Al3La3N2O6 in Cm, No. 8, neutral Al vacancy defect (3-fold site), 28-atom cell; GGA-PBEsol; total magnetization of the cell 0.999 μ_B; largest on-site spin moment 0.262 μ_B
beta-trisilicon tetranitride, Ga on the Si site, 16.7% Ga; GGA-PBE (remark: doubtful); total magnetization of the cell 0.268 μ_B; largest on-site spin moment 0.045 μ_B
Bi2GeTe4, Br on the Te site (3-fold site) in a sheet, 1 in 16; LDA (remark: doubtful); total magnetization of the cell 0.000 μ_B; largest on-site spin moment 0.000 μ_B
La4MgOS6 in P63mc, No. 186, neutral Mg on the La site (10-fold site), 24-atom cell; r²SCAN (remark: doubtful); total magnetization of the cell 0.407 μ_B; largest on-site spin moment 0.042 μ_B